InGa$_{2}$N$_{3}$ [#36] by HSEsol -> calculated energy gap 2.3 eV
Be$_{2}$SnSiAs$_{4}$ [#7] by hybrid DFT (HSE06) -> calculated energy gap 1.0 eV
CsBaH3 [Pnma] by DFT (r2SCAN) -> calculated energy gap 2.6 eV
InP$_{6}$N$_{11}$ [#12] by r²SCAN+rVV10 -> calculated energy gap 2.1 eV
Ta$_{2}$AlC [#164] by DFT (r2SCAN) -> calculated energy gap 0.0 eV; vs expt.: Ta2AlC (211 MAX phase, P63/mmc): band gap 0 eV (a metal, no gap)
GdHfTaO$_{6}$ [#33] by DFT (r2SCAN) -> calculated energy gap 4.8 eV
Be1 Hg1 Te2 [I-42d] by G0W0 with spin-orbit coupling -> calculated energy gap 1.8 eV
Na$_{2}$ScIO$_{6}$ [#148] by hybrid DFT (HSE06) -> calculated energy gap 4.3 eV